Q: What does DFT (PBEsol) give for tetragonal SmAuBi₂ (#129)?
A: The formation enthalpy is -0.60 eV/atom.